Calculated properties

LAK with a full core hole on r2SCAN geometries gives an O atom (neighbours In at 2.07 Å (which has 5 O), In at 2.12 Å (6 O), In at 2.23 Å (5 O), In at 2.28 Å (5 O); 2.43 Å from the defect) at an O vacancy (charge +2; the missing O was bonded to 3 In; nearest metals In at 2.1 Å, In at 2.4 Å, In at 2.5 Å, Ga at 3.1 Å and Zn at 3.5 Å) in amorphous In-Ga-Zn-O (In:Ga:Zn = 5:1:3) (smeared by 1 eV, energy axis anchored to the peak position measured for ZnO) (remark: not checked against measurements; a learned potential made the glass) an O K-edge σ<sub>abs</sub> at peak 1 of 4 of 0.87 Mb, a σ<sub>abs</sub> at O K-edge peak 2 of 4 of 0.67 Mb, a σ<sub>abs</sub> at the 3rd of 4 O K-edge peaks of 0.57 Mb and an absolute height of the 4th of 4 oxygen K-edge XAS peaks of 0.53 Mb.